Computed values

Within GGA-PBE, a 2D sheet of MoReS4 (-1.6% in-plane biaxial strain) is found to have a lowest zone-centre optic mode frequency (negative when imaginary) of 115.4 cm^-1.
Within MACE-MPA-0 (machine-learned potential), Zn5S4Se in R3m is found to have a lowest zone-centre optic mode frequency (negative when imaginary) of 43.28 cm^-1.
Within GGA-PBEsol, NaZnAs in P4/nmm ((001) biaxial strain, ε = +0.75%) is found to have a lowest zone-centre optic mode frequency (negative when imaginary) of 58.15 cm^-1.
Within GGA-PBE, silicon dioxide (SiO2) in P3_121 is found to have a lowest zone-centre optic mode frequency (negative when imaginary) of 129.1 cm^-1.
Within EAM (force field), TaWCo6 in P-6m2 is found to have a lowest zone-centre optic mode frequency (negative when imaginary) of 41.40 cm^-1.
Mg2SnTe3 in Immm was studied in MACE-MPA-0+D3(BJ) (machine-learned potential), where its lowest zone-centre optic mode frequency (negative when imaginary) equals 54.18 cm^-1.
SnPtS4 in P-3m1 was studied in rev-vdW-DF2, where its lowest zone-centre optic mode frequency (negative when imaginary) equals 29.25 cm^-1.
Within SevenNet-l3i5+D3(BJ) (machine-learned potential), Mg4CaO5 in Immm is found to have a lowest zone-centre optic mode frequency (negative when imaginary) of 137.8 cm^-1.
Within GGA-PBE, Ag2PdBr4 in P4/mmm is found to have a lowest zone-centre optic mode frequency (negative when imaginary) of -78.87 cm^-1.
Within LDA, calcite-type gallium orthoborate is found to have a lowest zone-centre optic mode frequency (negative when imaginary) of 221.7 cm^-1.
Within GGA-PBEsol, calcium tellurate (CaTeO4) in Cmcm is found to have a lowest zone-centre optic mode frequency (negative when imaginary) of 34.96 cm^-1, a ⟨ε∞⟩ of 3.471 and a long-wavelength refractive index n∞ averaged over polarisation directions of 1.863.
Cu4CoPtNi2 in P4/mmm was studied in MACE-MPA-0 (machine-learned potential), where its lowest zone-centre optic mode frequency (negative when imaginary) equals 99.28 cm^-1.
Within r²SCAN, AgBiO2 in R-3m is found to have a lowest zone-centre optic mode frequency (negative when imaginary) of 32.63 cm^-1.
RhAl3 in Pm-3m (uniaxial strain ε = -2% along [111]) was studied in GGA-PBEsol, where its lowest zone-centre optic mode frequency (negative when imaginary) equals 131.6 cm^-1.
Within GGA-PBEsol, BiScO3 in P4mm is found to have a lowest zone-centre optic mode frequency (negative when imaginary) of -112.8 cm^-1.
Within PBE+D4, InAl3Sb2As2 in Amm2 is found to have a lowest zone-centre optic mode frequency (negative when imaginary) of 34.06 cm^-1.
Within LDA, Y2InGaSe6 in P-6m2 is found to have a lowest zone-centre optic mode frequency (negative when imaginary) of -131.0 cm^-1.
β-GaSe in P63/mmc (-2.25% biaxial strain in the (0001) plane, other dimensions held) was studied in PBE+D3(BJ), where its lowest zone-centre optic mode frequency (negative when imaginary) equals 21.02 cm^-1.
Within EAM (force field), Co5Ag6Cu in P3m1 is found to have a lowest zone-centre optic mode frequency (negative when imaginary) of 24.02 cm^-1.
Within PET-OMat-S (machine-learned potential), L12 Pd3Au is found to have a lowest zone-centre optic mode frequency (negative when imaginary) of 117.2 cm^-1.
Within LDA, Ge3Si in C2/m is found to have a lowest zone-centre optic mode frequency (negative when imaginary) of 62.03 cm^-1.
half-Heusler ScPtSb was studied in CHGNet 0.3.0 (machine-learned potential), where its lowest zone-centre optic mode frequency (negative when imaginary) equals 63.40 cm^-1.
Within GFN1-xTB (tight binding), wurtzite gallium(III) phosphide ((11-20) biaxial strain, ε = +3%) is found to have a lowest zone-centre optic mode frequency (negative when imaginary) of 74.46 cm^-1.
PbZrO2Se in P4/mmm was studied in GGA-PBE, where its lowest zone-centre optic mode frequency (negative when imaginary) equals -136.2 cm^-1.
Ti2CTe2 in I4/mmm was studied in rVV10, where its lowest zone-centre optic mode frequency (negative when imaginary) equals 91.41 cm^-1.
Within GFN1-xTB (tight binding), Ge3Sn in P3m1 is found to have a lowest zone-centre optic mode frequency (negative when imaginary) of 28.63 cm^-1.
In3GaP4 in P-4m2 (+1.6% (001) biaxial strain, out-of-plane dimension fixed) was studied in MACE-MPA-0+D3(BJ) (machine-learned potential), where its lowest zone-centre optic mode frequency (negative when imaginary) equals 64.00 cm^-1.
greenockite (cadmium(II) sulfide) (uniaxial strain ε = +2% along [11-20]) was studied in GGA-PBEsol, where its lowest zone-centre optic mode frequency (negative when imaginary) equals 42.86 cm^-1.
fluorite-type PtIn2 ((001) biaxial strain, ε = +1%) was studied in PET-OMat-S (machine-learned potential), where its lowest zone-centre optic mode frequency (negative when imaginary) equals 120.6 cm^-1.
Co3GeSi4 in R3 was studied in MACE-MPA-0 (machine-learned potential) (remark: doubtful: it relaxed to a cell whose proportions differ from the given one's by over 8%), where its lowest zone-centre optic mode frequency (negative when imaginary) equals 36.94 cm^-1.
A 2D sheet of zirconium(IV) selenide (ZrSe2) (uniaxially strained by +1.2% along a shortest lattice vector) was studied in GFN1-xTB (tight binding), where its lowest zone-centre optic mode frequency (negative when imaginary) equals 108.3 cm^-1.
W2MoO9 in Cmmm was studied in GGA-PBE, where its lowest zone-centre optic mode frequency (negative when imaginary) equals -418.9 cm^-1.